We ran r2SCAN on SrLaAuSi3 (space group Fmmm) and found that its electric field gradient (EFG) V_zz at gold nuclei is 33.2 ×10²¹ V/m², its Au quadrupolar asymmetry parameter η_Q is 0.04, its unsigned quadrupole coupling constant (QCC) of Au is 439 MHz and its frequency of the uppermost Au NQR line is 219 MHz.
When SrMnIrP₂ (space group I4̄m2, no. 119) is calculated with r2SCAN, the electric field gradient (EFG) V_zz at manganese nuclei is 1.61 ×10²¹ V/m².
We ran r2SCAN on LaPtAuSi₂ (space group P4/nmm, no. 129) and found that its electric field gradient (EFG) V_zz at gold nuclei is -16.2 ×10²¹ V/m², its Au quadrupolar asymmetry parameter η_Q is 0.00, its unsigned quadrupole coupling constant (QCC) of Au is 214 MHz and its frequency of the uppermost Au NQR line is 107 MHz.
When Y₇Ni₂Se₂ (space group Imm2, no. 44) is calculated with r2SCAN, the electric field gradient (EFG) V_zz at nickel nuclei is 5.08 ×10²¹ V/m², the Ni quadrupolar asymmetry parameter η_Q is 0.36, the unsigned quadrupole coupling constant (QCC) of Ni is 19.9 MHz and the frequency of the uppermost Ni NQR line is 10.2 MHz.